{"compound": "SrPbZn2O2S2", "space_group": "P3m1", "method": "r2SCAN meta-GGA", "distance between the nearest zinc and oxygen atoms [Å]": 1.90, "distance between the nearest strontium and oxygen atoms [Å]": 2.37, "distance between the nearest zinc and sulfur atoms [Å]": 2.39, "distance between the nearest lead and oxygen atoms [Å]": 2.42}
{"compound": "Ga10 La2 Rh1", "space_group": "I4/mmm", "method": "r2SCAN meta-GGA", "La 5d PDOS at EF (states/eV/La atom)": 0.30, "La 4f PDOS at EF (states/eV/La atom)": 0.12, "Rh 4d PDOS at EF (states/eV/Rh atom)": 0.22, "Ga 4s PDOS at EF (states/eV/Ga atom)": 0.047, "Ga 4p PDOS at EF (states/eV/Ga atom)": 0.21}
{"compound": "KAg2NpBr8", "space_group": "P-1", "method": "r2SCAN+U", "EFG Vzz (K) [×10²¹ V/m²]": 1.12, "EFG asymmetry parameter η at the K site": 0.08, "magnitude of CQ(K) [MHz]": 1.64, "maximum potassium nuclear quadrupole resonance (NQR) frequency [MHz]": 0.821, "EFG Vzz (Ag) [×10²¹ V/m²]": 2.70, "EFG asymmetry parameter η at the Ag site": 0.49}
{"compound": "AsP5", "space_group": "Cm", "method": "r2SCAN meta-GGA", "r2SCAN gap without SOC [eV]": 0.41}
{"compound": "C2 Ca1 Hg1 O6", "space_group": "R-3", "method": "r2SCAN meta-GGA", "in-plane (ab) electron effective mass [m0]": 0.68, "me* along c [m0]": 5.1}
{"compound": "Y2PtCu", "space_group": "Pmc21", "method": "r2SCAN meta-GGA", "Drude plasma energy ħΩ_p [eV]": 3.30, "RMS Fermi velocity [×10⁵ m/s]": 3.90, "ρλ [×10⁻¹⁶ Ω m²]": 18.6, "plasma frequency along the direction where it is lowest [eV]": 2.89, "Drude plasma energy (maximum over directions) [eV]": 3.71, "ρλ along the most favorable axis [×10⁻¹⁶ Ω m²]": 14.4}
{"compound": "Au1 Y2 Zn1", "space_group": "P4/mmm", "method": "r2SCAN meta-GGA", "calculated bandgap energy [eV]": 0.00}
{"compound": "V3Rh3Pt2", "space_group": "Immm", "method": "r2SCAN meta-GGA", "V 3d electron count per atom (filled states)": 3.8, "band center ε_3d − EF of occupied V states [eV]": -2.08, "Rh 4d electron count per atom (filled states)": 8.2, "band center ε_4d − EF of occupied Rh states [eV]": -3.11, "Pt 5d electron count per atom (filled states)": 8.9, "band center ε_5d − EF of occupied Pt states [eV]": -4.13}
{"compound": "Al1 F5 Mn1", "space_group": "Immm", "method": "r2SCAN+U", "electron m* (∥ a) [m0]": 0.62, "b-axis electron effective mass [m0]": 0.64, "me* along c [m0]": 0.72}
{"compound": "Cu1 Hf2 Pt1", "space_group": "P21/m", "method": "r2SCAN meta-GGA", "DOS at the Fermi level [per eV per atom]": 0.57}
{"compound": "Bi1 Cd1 Cl6 K1", "space_group": "P-31c", "method": "r2SCAN+rVV10", "mean K Bader volume [Å3]": 21.7, "mean Bi Bader volume [Å3]": 20.4, "mean Cd Bader volume [Å3]": 15.8, "mean Cl Bader volume [Å3]": 34.6}
{"compound": "Mo2O2(PO4)(P2O7)", "space_group": "P-1", "method": "r2SCAN+U", "elastic constant C44 [GPa]": 29.0, "elastic constant C55 [GPa]": 31.9, "elastic constant C66 [GPa]": 14.4, "elastic constant C14 [GPa]": 15.5, "elastic constant C15 [GPa]": 7.1, "elastic constant C16 [GPa]": -0.1}
{"compound": "BaScSe2F", "space_group": "P4/mmm", "method": "r2SCAN meta-GGA", "shear modulus of elasticity [GPa]": 41.9, "elastic modulus [GPa]": 104, "Poisson coefficient": 0.24, "density ρ [g/cc]": 4.99, "modulus of hydrostatic compression [GPa]": 66.3, "universal anisotropic index": 0.19}
{"compound": "Ge1 O6 Pd1 Rh1", "space_group": "P42nm", "method": "r2SCAN meta-GGA", "average Bader charge of Pd [e]": 1.60, "average Bader charge of Rh [e]": 1.74, "average Bader charge of Ge [e]": 2.56, "average Bader charge of O [e]": -0.98}
{"compound": "Cu1 Ge2 Mg1 O6", "space_group": "C2/c", "method": "r2SCAN meta-GGA", "bulk-to-shear modulus ratio": 2.91, "compressional wave velocity [km s⁻¹]": 5.64, "sound velocity vT (shear mode) [km s⁻¹]": 2.74, "Debye sound velocity vD [km s⁻¹]": 3.08, "Debye temperature θD [K]": 412, "minimum lattice thermal conductivity [W/m·K]": 1.2}
{"compound": "Ca2 Ga1 In3 Pt2", "space_group": "Cm", "method": "r2SCAN meta-GGA", "elastic constant C44 [GPa]": 61.1, "elastic constant C55 [GPa]": 34.8, "elastic constant C66 [GPa]": 30.0, "elastic constant C15 [GPa]": -3.7, "elastic constant C25 [GPa]": 1.6, "elastic constant C35 [GPa]": -3.7}